Calculated properties

[r²SCAN ΔSCF on r²SCAN+rVV10 geometries] Ru(0001)-(2×2) with 0.25 ML of O in hcp sites, C atom (in C13H17HfO; bonded to 3 H and C; 1.7 Å above the adsorbate-free surface's top heavy atom) of reacted Hf(MeCp)2Me(OMe) (split into C13H17HfO (on O) and CH3 (on Ru)), areal coverage of 0.57 per square nanometer (remark: its lab check passed, but had no case like this; other products may be lower): core-level C 1s binding energy (from the Fermi level, calibrated to one measured line) = 284.53 eV